hydroxylated wurtzite ZnO(0001) with 5.6 bridging OH/nm², reaction O-InEt2* + H2O → O-InEt(OH)* + C2H6 (co-reactant's ligand exchange; following O-H* + InEt3 → O-InEt2* + C2H6; the grafted In is bonded to one O and one OH of the surface), surface cell area 1.08 nm² by r²SCAN+rVV10 (remark: the polar slab has an unscreened field; the saddle covers only a later part of the step) -> Bader charge of the reacting In atom at the transition state 1.54 e, Bader charge of the reacting C atom at the transition state -0.37 e
(110) face of InAs with no preadsorbed species, etch step Br2(g) → Br (on 1 As) + Br (on 1 In) (Br2 breaking its Br-Br bond), 1.57 nm² supercell by r²SCAN+rVV10 (remark: the saddle may be that of another motion; charges from the smooth valence density) -> Bader charge of the reacting In atom at the transition state 0.82 e
surface-fluorinated bixbyite In2O3(111) (F coverage: 3.4 atoms/nm²), ligand transfer F* + SiBr4 → Br* + SiFBr3, which hands Br to a top In atom (originally bonded to 3 O and 3 F), surface unit cell of 1.78 nm² by r²SCAN+rVV10 -> Bader charge of the reacting In atom at the transition state 2.01 e, Bader charge of the reacting F atom at the transition state -0.87 e, Bader charge of the reacting Si atom at the transition state 2.72 e, Bader charge of the reacting Br atom at the transition state -0.58 e